When an O vacancy near the interface of orthorhombic Hf0.5Zr0.5O2(100) on amorphous SiO2 (1.9 Å into the amorphous SiO2 from interface 1) is calculated with TASK (remark: one site in one model; a metastable level in HSE06; the same calculation in HSE06 missed its lab check), the transition level above valence band of orthorhombic Hf0.5Zr0.5O2 (+1/0) is 0.24 eV.
When an O vacancy near the interface of orthorhombic Hf0.5Zr0.5O2(100) on amorphous Al2O3 (0.1 Å into the amorphous Al2O3 from interface 2, at a site bonded to 2 Al + 1 Hf + 1 Zr) is calculated with HSE06 (remark: one site in one model; the glass itself may hold the carrier; this method missed its lab check), the transition level above valence band of orthorhombic Hf0.5Zr0.5O2 (0/-1) is 5.00 eV, the transition level below conduction band of orthorhombic Hf0.5Zr0.5O2 (0/-1) is 0.57 eV, the transition level above valence band of amorphous Al2O3 (0/-1) is 4.52 eV and the transition level below conduction band of amorphous Al2O3 (0/-1) is 0.91 eV.